Calculated properties

When Si2GeC (P-4m2) is calculated with LDA, the cell volume per atom is 14.5 Å^3/atom. When InGa3As3Bi (Amm2) is calculated with PET-MAD-S 1.6 (machine-learned potential), the cell volume per atom is 26.4 Å^3/atom. We ran PBE+D3(BJ) on AlBNP (P-6m2) and found that its lattice parameter a is 3.158 Å and its c-axis length is 6.523 Å. When a neutral H interstitial (H_i) in VGe3 (Pm-3n) (supercell of 32 atoms, under germanium-rich conditions) is calculated with r2SCAN (remark: doubtful: it includes the strain energy of another functional's geometry), the defect formation enthalpy ΔHf is 1.10 eV. When Ge substituting for Si (5-fold site) in SrAuSi3 (I4mm) (1 in 15) is calculated with PET-MAD-S 1.6 (machine-learned potential), the substitutional energy is 0.02 eV. We ran PBEsol on ordered Ga0.5Al0.5As(010) (Cm) (10.1 Å thick layer) and found that its specific surface energy is 0.76 J/m2. When HfZr2MoB8 (Pmmm) is calculated with RPBE, the DOS within ~0.4 eV of EF is 0.241 states/eV per atom. We ran TPSS on the (110) surface plane of niobium mononitride (NbN) (I4_1md) (4.1 Å thick layer) (remark: doubtful: it includes the strain energy of another functional's geometry) and found that its specific surface energy is 2.85 J/m2. When AlGa3Te2SeS (P3m1) is calculated with LDA, the electron band mass is 0.16 m₀. When the (001) surface of α-Sr2CrO4 (I4/mmm) (6.4 Å film) is calculated with PBEsol, the total magnetic moment per atom is 0.28 μB per atom. We ran MACE-MPA-0 (machine-learned potential) on BaAg2Ga(11-20) (R-3m) (4.6 Å thick layer) and found that its specific surface energy is 0.57 J/m2. We ran PBEsol on K4IrO4 (I4/m) and found that its total magnetic moment per atom is 0.33 μB per atom. When Be4MnRu (P63mc) is calculated with PBE, the lattice parameter a is 4.289 Å and the c-axis length is 7.022 Å. We ran HSE06@PBE on SnSi2N4 (P2_1/m) and found that its calculated bandgap energy is 3.63 eV. We ran MACE-MPA-0 (machine-learned potential) on a neutral Al vacancy defect (Vac_Al) (site 2 of 3) in ordered In0.5Al0.5N (Cm) (36-atom supercell, referenced to the pure elements) and found that its defect formation enthalpy ΔHf is 8.31 eV. We ran r2SCAN on In2GaAsSb2 (Imm2) and found that its heat of formation is -0.26 eV per atom. When Si incorporated on the In sublattice (Si_In) in In2GaAlO6 (P-6m2) (sublattice concentration 1/6) is calculated with MACE-MPA-0 (machine-learned potential), the substitutional energy is -1.55 eV. When I incorporated on the Te sublattice (I_Te) in Mo2S2SeTe (P3m1) (sublattice concentration 1/4) is calculated with PET-OMat-S+D3(BJ) (machine-learned potential), the substitutional energy is 0.49 eV. When fcc calcium metal is calculated with PBE (remark: doubtful: differences from other cells or methods may come from unequal k-meshes, smearings or other settings), the vL (polycrystal) is 4.262 km s⁻¹, the transverse acoustic velocity vT in polycrystalline form is 2.287 km s⁻¹ and the Debye temperature ΘD from the average sound velocity is 218.4 K. In the lab, it shows a longitudinal speed of sound of 4180 m/s (fcc (A1), 348 K), a transverse speed of sound of 2210 m/s (fcc (A1), 348 K) and a Debye temperature of 234 K (calorimetric, low-temperature specific heat). We ran PET-OMat-S (machine-learned potential) on Sn incorporated on the Hf sublattice (Sn_Hf) in t-hafnium dioxide (sublattice concentration 1/8) and found that its substitutional energy is 6.13 eV. We ran MACE-MPA-0+D3(BJ) (machine-learned potential) on ThS3 (P2_1/m) and found that its arithmetic mean of the Voigt and Reuss shear moduli is 18.57 GPa, its E_VRH is 49.03 GPa, its ω_max(Γ) of the simulation cell is 447.2 cm⁻¹ and its Poisson's ratio (Voigt–Reuss–Hill average) is 0.320. When Al incorporated on the Ge sublattice (Al_Ge) in LaPd2Ge2 (Fmmm) ((110) biaxial strain ε∥ = +1.6% (ordered-cell indexing), 10% Al) is calculated with SCAN, the DOS within ~0.4 eV of EF is 0.595 states/eV per atom. We ran PBEsol on the (001) surface of orthorhombic NiGe (Pnma) (5.7 Å film) and found that its DOS within ~0.2 eV of EF is 0.560 states/eV per atom. We ran PBEsol on HfTiRuCu (P4mm) and found that its DOS within ~0.2 eV of EF is 0.837 states/eV per atom and its mean carrier speed at the Fermi energy is 2.998 10⁵ m/s.